{"compound": "amorphous InGaZnO4", "system": "O atom (bonded to 1 In, 1 Ga and 2 Zn; 2.84 Å from the defect) at an O vacancy (charge +2; the missing O was bonded to 1 In, 1 Ga and 2 Zn; nearest metals Ga at 2.0 Å, Zn at 2.1 Å, Zn at 2.2 Å, In at 2.4 Å and Ga at 3.5 Å)", "method": "HSE06 on r2SCAN geometries", "remark": "such values missed their lab check; a learned potential made the glass", "¹⁷O quadrupole coupling constant (C_Q) [MHz]": -3.00}